Calculated properties

| crystal | space group | system | theory | remark | result |
|---|---|---|---|---|---|
| CuAlS2 | P-4m2 | Ni on Cu's site | r²SCAN with HSE06 band edges | - | ZPL of the conduction-band-to-defect transition (initial charge state +1) 1.93 eV; lattice reorganization energy λ (e⁻ capture, initial q = +1) 0.21 eV; average phonon energy ⟨ħω⟩ for electron trapping at a defect of charge +1 37 meV; Huang–Rhys factor (lower bound) for electron capture in the +1 charge state 5.6; classical activation energy for non-radiative electron capture by a centre of charge +1 3.51 eV; PL peak position for radiative electron capture by the +1 charge state 1.72 eV |
| Mn7Pd9 | I4/mmm, No. 139 | dilute Cu dopant | r²SCAN | it replaces Pd | enthalpy of dissolution per solute atom at saturation -0.21 eV; relaxation volume ΔV_rel -4.0 Å³ per solute atom |
| ordered ZnTe0.5Se0.5 | I-42d, No. 122 | native Se interstitial (Se_i) | r²SCAN+rVV10 with HSE06 band edges | further charges may be stable | transition level ε(2+/0) measured from the VBM 0.17 eV; transition level ε(2+/0) measured down from the CBM 2.11 eV |
| ordered CdTe0.25Se0.75(11-20) | R3m, No. 160 | outermost layer Cd4TeSe3, subsurface Cd4TeSe3, from the bulk band edges | HSE | - | ionization potential 5.65 eV |
| cubic BAs | - | vacancy on the B sublattice (V_B) | HSE | - | total magnetisation (charge state 0) 3 Bohr magnetons; total magnetisation (charge state -2) 1 Bohr magnetons; total magnetisation (charge state -3) 0 Bohr magnetons |
| covellite CuS(10-11) | P63/mmc, No. 194 | outermost layer S (out of CuS), subsurface CuS and Cu | r²SCAN | - | WF 5.39 eV |
| GeO2 | P3121 | Sn migration by the interstitial mechanism, α-quartz, charge +4 | r²SCAN | r2SCAN's barrier changed by -0.35 eV from the smaller supercell to the larger, so it may not be converged in the cell's size | migration barrier height along [0 0 1] 0.77 eV; migration barrier ΔEm in all three dimensions (upper limit) 1.55 eV |
| K2AgSbS4 | Pnn2 | Si on Sb's site, in the growth that favours it most | r²SCAN+rVV10 with HSE06 band edges | further charges may be stable | defect formation energy E^f for a mid-gap Fermi level 0.17 eV |
| PtSnSe | Pca21, No. 29 | Sb replacing Se (Sb_Se), growth conditions most conducive to defect formation | r²SCAN with HSE06 band edges | - | E_f(q = 0, EF = E_VBM) 1.10 eV; E_f(q = -1, EF = E_VBM) 1.11 eV |
| La3VO6(221) | Cmc21, No. 36 | outermost layer 2 O, subsurface O and LaVO2, from the bulk band edges | r²SCAN+U | - | CBM depth below vacuum 1.71 eV |
| monoclinic HfO2 | P21/c, No. 14 | interstitial Li atom (Li_i) | HSE | some electrons of Li_i(-1) may be the host's own | total magnetisation (charge state -1) 0 Bohr magnetons |
| cubic spinel ZnAl2S4 | - | Eu replacing Zn (Eu_Zn) | r²SCAN with HSE06 band edges | - | transition level ε(+/0) measured from the VBM 1.21 eV; transition level ε(+/0) measured down from the CBM 2.22 eV |
| olivine-type Mg2GeS4(121) | - | outermost layer S, subsurface 2 S, from the bulk band edges | r²SCAN | - | ionization potential 6.88 eV |
| Al2O3 | - | Mg migration by the vacancy mechanism, θ-phase, on Al's site, paired with a vacancy of Al, charge -4 | RPA+ on HSE06's orbitals | this method missed its lab check | E_mig for diffusion along [0 1 0] 2.71 eV |
| SrSnF6 | Fm-3m | (110) surface, ending in 2 F over SrSnF2 | r²SCAN | - | E_surf 0.56 J m⁻² |
| skutterudite Co2Ge3S3 | R-3 | (11-20) surface, ending in half a plane of S over Ge | r²SCAN | - | WF 4.77 eV |
| Th3Tl5(111) | Cmcm, No. 63 | outermost layer Tl, subsurface Tl and Th | r²SCAN | - | WF 3.87 eV |
| Sr2GeF8(010) | C2/m, No. 12 | outermost layer 2 F, subsurface Sr2GeF4, from the bulk band edges | r²SCAN | - | CBM depth below vacuum 2.09 eV |
| CsNiCl3-type CsCdBr3 | - | Se replacing Br (Se_Br) | r²SCAN+rVV10 with HSE06 band edges | - | ZPL of the conduction-band-to-defect transition (initial charge state 0) 2.42 eV; lattice reorganization energy λ (e⁻ capture, initial q = 0) 0.78 eV; average phonon energy ⟨ħω⟩ for electron trapping at a defect of charge 0 15 meV; Huang–Rhys factor (lower bound) for electron capture in the 0 charge state 51.9; classical activation energy for non-radiative electron capture by a centre of charge 0 0.86 eV; PL peak position for radiative electron capture by the 0 charge state 1.64 eV |
| CdTe | - | antisite Cd on the Te sublattice (Cd_Te) | r²SCAN+rVV10 with HSE06 band edges | further charges may be stable | ZPL energy for hole capture by the 0 charge state 0.85 eV; Franck-Condon shift dFC for capture of a hole by a center of charge 0 0.51 eV; mean phonon energy of the q → q + 1 hole-capture transition with q = 0 8 meV; lower limit on the Huang–Rhys factor for hole capture by a center of charge 0 62.7; classical barrier for nonradiative hole capture in charge state 0 0.06 eV |
| Ba2CuTeO6(010) | P-1, No. 2 | outermost layer Ba, subsurface O | r²SCAN | - | change in distance of the outermost Ba atoms from the slab midplane on relaxation -0.41 angstrom |
| Co3Sn2 | Pnma | (001) surface, ending in Sn over 3 Co | r²SCAN | - | atom-projected moment m of the Co atoms closest to the surface 1.70 Bohr magnetons |
| C20H20CdN2O8 | P-1, No. 2 | - | r²SCAN+rVV10 | - | energy per unit area required to peel a layer from the bulk 19.1 meV/Å^2; per-atom exfoliation energy 41 meV atom⁻¹; ionisation energy of the monolayer 5.35 eV; χ (monolayer) 3.39 eV |
| Bi2TeO6 | Cmce, No. 64 | vacancy on the Bi sublattice (V_Bi) | HSE | By its imaginary polar vibration the perfect crystal would distort at 0 K, and these numbers are for the undistorted form | transition level ε(2+/+) measured from the VBM 1.11 eV; transition level ε(2+/+) measured down from the CBM 1.80 eV; transition level ε(+/3−) measured from the VBM 1.31 eV; transition level ε(+/3−) measured down from the CBM 1.61 eV |